Calculated properties

Formula & Case & Theory & Remark & Total electron-impact ionization cross section at 15 eV [Å²] & Total electron-impact ionization cross section at 20 eV [Å²] & Total electron-impact ionization cross section at 30 eV [Å²] & Total electron-impact ionization cross section at 50 eV [Å²] & Total electron-impact ionization cross section at 70 eV [Å²] & Total electron-impact ionization cross section at 100 eV [Å²] \\
\hline
gaseous NF3 & name: nitrogen trifluoride & binary-encounter-Bethe (BEB) theory on G0W0 levels//ωB97X-D3(BJ) & not checked against measurements & 0.0428 & 0.515 & 2.00 & 3.83 & 4.68 & 5.13 \\
gaseous AlOF2 & name: difluorooxoaluminium & binary-encounter-Bethe (BEB) theory on G0W0 levels//ωB97X-D3(BJ) & not checked against measurements & 0.0798 & 1.01 & 2.87 & 4.84 & 5.62 & 5.93 \\